SiO2 (amorphous, free surface OH: 1.4 nm⁻²), etch step (*O)Si(OH)3 + H2O(g) → *OH + Si(OH)4(g) (H2O breaking the last Si-O back bond; once the site has reacted with 2 H2O), at the Si that starts bonded to O at 1.61, O at 1.63, O at 1.63 and O at 1.63 Å, whose 1.63 Å bond breaks, 1.45 nm² cell by transition-state theory on r²SCAN+rVV10 (remark: this method missed its lab check on barriers; one patch of a glass that a learned potential made; one site of one small amorphous model; the products lie above the transition state; the reference surface relaxed to a lower form; the surface is metastable, as it has a lower form) -> log10 of the rate of crossing the barrier in s⁻¹ (from the gas at 1 Torr, per free site, 250 °C) -6.3, log10 of the rate of crossing the barrier in s⁻¹ (from the gas at 1 Torr, per free site, 600 °C) -3.1, log10 of the rate constant of crossing the barrier in s⁻¹ (from the adsorbed state, 25 °C) -12.3, log10 of the rate constant of crossing the barrier in s⁻¹ (from the adsorbed state, 250 °C) -2.0, log10 of the rate constant of crossing the barrier in s⁻¹ (from the adsorbed state, 600 °C) 3.5
Si(110), with one H on each top Si atom, etch step (*Si)(*SiH)2Si• + CF4(g) → (*Si)(*SiH)2SiF + CF3(g) (the dangling bond taking F from CF4), 1.25 nm² cell by transition-state theory on rev-vdW-DF2//r²SCAN+rVV10 (remark: r2SCAN+rVV10 missed its lab check on barriers; semilocal DFT tends to lower or remove radicals' barriers) -> log10 of the rate of crossing the barrier in s⁻¹ (from the gas at 1 Torr, per free site, 25 °C) -12.3, log10 of the rate of crossing the barrier in s⁻¹ (from the gas at 1 Torr, per free site, 250 °C) -5.5, log10 of the rate of crossing the barrier in s⁻¹ (from the gas at 1 Torr, per free site, 600 °C) -1.7, log10 of the rate constant of crossing the barrier in s⁻¹ (from the adsorbed state, 25 °C) -4.1